Calculated properties

## monoclinic TmSc2In3Se6 (thulium scandium indium selenide) (space group C2/m)
r2SCAN+rVV10 shifted to the HSE06 gap results
refractive index at 589 nm (along a): 3.60
refractive index at 589 nm (along b): 3.61
refractive index at 589 nm (perpendicular to the ab plane): 4.17

## orthorhombic Gd3InO6 (gadolinium indium oxide) (space group Cmc21)
r2SCAN shifted to the HSE06 gap results
refractive index at 589 nm (along a): 2.02
refractive index at 589 nm (along b): 2.04
refractive index at 589 nm (along c): 2.10